Computed values

crystal  system  method  remark  result
dehydrated amorphous SiO$_{2}$ with 1.4 free OH groups per nm² and strained, exposed Si atoms  reaction Si2H6 → SiH2(SiH3)* + H* (opening one of the surface's Si-O bonds), 1.45 nm² cell  ωB97M-V//r2SCAN+rVV10  r2SCAN+rVV10 missed its lab check on barriers; one patch of a glass that a learned potential made; the slab has a lower form  transition-state energy relative to the separated reactants -0.16 eV
amorphous Al$_{2}$O$_{3}$ film surface with an areal OH density of 7.2/nm²  reaction O-H* + AlMe2(OiPr) → O-AlMe2* + iPrOH (AlMe2(OiPr) = isopropoxodimethylaluminium) at a full inhibitor layer of acetylacetone (enol) (bound by Hacac + OH* → C5H7O2* + H2O; 3.6 per nm²), less one molecule per cell,, 1.11 nm² cell  HSE06-D3(BJ)//r2SCAN+rVV10  not checked against measurements; from a constrained structure, not a true saddle; one patch of a glass that a learned potential made; the slab has a lower form  transition-state energy relative to the separated reactants -0.74 eV; activation barrier relative to the adsorbed state 0.61 eV; ΔE‡ shift of the TS level by the inhibitor (inhibited − uninhibited, best site on each) 1.67 eV
amorphous Si$_{3}$N$_{4}$ surface with 4.3 NH$_{2}$ nm⁻² and 4.3 NH nm⁻²  reaction N-H* + MoO2Br2 → N-MoO2Br* + HBr at a full inhibitor layer of acetic acid (bound by AcOH + NH2* → C2H3O2* + NH3; 4.3 per nm²), 1.16 nm² cell  r2SCAN+rVV10  not checked against measurements; its edge-sharing tetrahedra may be unusually reactive; one patch of a glass that a learned potential made; the slab has a lower form  transition-state energy relative to the separated reactants 0.50 eV; activation barrier relative to the adsorbed state 1.49 eV; ΔE‡ shift of the TS level by the inhibitor (inhibited − uninhibited, best site on each) 1.32 eV; reaction energy before product desorption, relative to the separated reactants -0.06 eV; overall reaction energy, separated reactants to separated products 0.00 eV
clean (110) facet of Mo  reaction MoOCl4 → MoOCl3* + Cl* at a full inhibitor layer of bis(dimethylamino)dimethylsilane (bound by SiMe2(NMe2)2 → SiC6H17N2* + ½ H2; 2.0 per nm²), less one molecule per cell,, 1.54 nm² cell  rev-vdW-DF2//r2SCAN+rVV10  not checked against measurements  transition-state energy relative to the separated reactants -5.93 eV; activation barrier relative to the adsorbed state 0.05 eV
amorphous HfO$_{2}$ film surface with an areal OH density of 6.7/nm²  reaction O-H* + Hf(NMe2)4 → O-Hf(NMe2)3* + HNMe2 (Hf(NMe2)4 = tetrakis(dimethylamido)hafnium) at a full inhibitor layer of hexamethyldisilazane (bound by SiMe3(NHSiMe3) + H* → SiC3H9* + SiC3H11N; 2.5 per nm²), less one molecule per cell,, 1.19 nm² cell  optB88-vdW//r2SCAN+rVV10  not checked against measurements; from a constrained structure, not a true saddle; one patch of a glass that a learned potential made; the top may be a constrained point on the way into the layer  transition-state energy relative to the separated reactants -1.07 eV; ΔE‡ shift of the TS level by the inhibitor (inhibited − uninhibited, best site on each) 0.95 eV
bare W(110)  reaction AlMe2(OiPr) → AlC4H10O* + CH3* (AlMe2(OiPr) = isopropoxodimethylaluminium) at a full inhibitor layer of aniline (bound by aniline → C6H6N* + ½ H2; 2.0 per nm²), 1.48 nm² cell  optB88-vdW//r2SCAN+rVV10  not checked against measurements; a higher saddle may lie on the way  transition-state energy relative to the separated reactants -1.30 eV; activation barrier relative to the adsorbed state 0.16 eV; ΔE‡ shift of the TS level by the inhibitor (inhibited − uninhibited, best site on each) 1.24 eV
clean (0001) facet of Ru  reaction Ru(dmbd)(CO)3 → C9H9O3Ru* + H* (by C-H scission; Ru(dmbd)(CO)3 = tricarbonyl(2,3-dimethylbutadiene)ruthenium) at a full inhibitor layer of butylphosphonic acid (bound by BuPO3H2 → PC4H10O3* + ½ H2; 5.7 per nm²), 1.57 nm² cell  rev-vdW-DF2//r2SCAN+rVV10  not checked against measurements; a structure isn't fully relaxed; a surface atom is drawn up, over an unknown barrier; from a constrained structure, not a true saddle; the reference layer relaxed to a lower form  transition-state energy relative to the separated reactants 7.72 eV; activation barrier relative to the adsorbed state 8.17 eV; ΔE‡ shift of the TS level by the inhibitor (inhibited − uninhibited, best site on each) 10.90 eV
clean (100)-oriented TiN surface  reaction Ru(EtCp)(dmpd) → Ru(dmpd)* + EtCp* (Ru(EtCp)(dmpd) = (2,4-dimethylpentadienyl)(ethylcyclopentadienyl)ruthenium) at a full inhibitor layer of butanal (bound by butanal → C4H7O* + ½ H2; 5.6 per nm²), 1.78 nm² cell  optB88-vdW//r2SCAN+rVV10  not checked against measurements; a surface atom is drawn up, over an unknown barrier; from a constrained structure, not a true saddle  transition-state energy relative to the separated reactants 6.05 eV; activation barrier relative to the adsorbed state 6.90 eV; ΔE‡ shift of the TS level by the inhibitor (inhibited − uninhibited, best site on each) 5.86 eV